* Tl2MoBr4Cl2 [C2/m]: r2SCAN+U+rVV10 shifted to the HSE06 gap theoretical excess of the optical onset over the energy gap 0.76 eV, energy at which direct absorption first reaches 10 per micrometre 2.06 eV, α$_{direct}$ at λ = 589 nm 12 per μm, theoretical maximum power conversion efficiency of a 0.5 μm thick solar cell from direct absorption 14.0 %